Compound	Symmetry	Case	Functional	Remark	Formation energy [eV/atom]
In5AlP4Sb2	No. 156	-	DFT-PBEsol	-	-0.14
ordered Hf3.5Zr0.5CN	No. 25	-	BEEF-vdW	-	-0.92
Hf2ZrW3N6	No. 189	-	DFT (LDA)	-	-1.32
Ti3Pt2NiSi3	No. 9	-	SevenNet-l3i5 (machine-learned potential)	-	-0.92
ZrIn2Ga	No. 139	-	DFT-PBEsol	-	-0.39
AuNiSn4	No. 119	-	SevenNet-l3i5 (machine-learned potential)	-	-0.01
lithium hexafluorostannate	No. 149	-	hybrid DFT (HSE06)	doubtful: it includes the strain energy of another functional's geometry	-2.82
Ba2SO	No. 51	-	WC	-	-2.43
Cs2LiScCl6	No. 225	-	TPSS	-	-2.12
Cd4Zn3S6Se	No. 160	-	DFT-PBEsol	-	-0.65
CoPt6In	No. 123	-	DFT (LDA)	not the ground state	-0.18
MgCd2Y3Au2Ag	No. 38	Amm2 chemical order, 33% hetero-pairs	PET-MAD-S 1.6 (machine-learned potential)	-	-0.64
AgCSe3	No. 167	-	DFT-PBEsol	-	0.43
Hf2MnIr2NiAl2	P-4m2	-	DFT (LDA)	doubtful: it includes the strain energy of another functional's geometry	-0.75
V3Mo3Sb2	No. 155	-	hybrid DFT (HSE06)	doubtful: it includes the strain energy of another functional's geometry	-0.21
Sc4In3N7	No. 107	-	hybrid DFT (HSE06)	-	-1.09